GaAl2AsP2 [I-4m2, tetragonal]
functional: PET-OMAD-S (machine-learned potential)
maximum phonon frequency at Γ (simulation cell): 430.3 cm-1

Pd5Pt3 [R-3m, rhombohedral], in the Pt3Ag5 lattice
functional: LAK
remark: doubtful
density of states within about 0.2 eV of the Fermi energy: 2.238 states/eV per atom